First-principles data

* Pnma GeS(001) on P21/m ZrS3(001): r2SCAN+rVV10 with HSE06 band edges valence offset (film less substrate) 1.64 eV, conduction offset (film less substrate) 1.36 eV
* fluorite calcium fluoride (110) covered by D03 LaMg3 (110): r2SCAN+rVV10 shortest distance across 2.49 Å, interface dipole 1.80 eV